Simulation summary

alpha-Al₂O₃ (R3̄c), (C_Al–Zn_Al) defect complex, most stable geometry for each charge state; HSE06 hybrid DFT (remark: the supercell may bias an open shell's anisotropy; not checked against measurements); lowest principal elastic dipole moment at charge +1 and E_F = E_v (positive sign: defect expands the lattice) 4.3 eV; elastic dipole P_mid (intermediate eigenvalue, positive for outward expansion of the crystal), charge +1, E_F = VBM 6.7 eV; maximum principal elastic dipole, charge +1, E_F − E_VBM = 0 (positive for expansion) 24.3 eV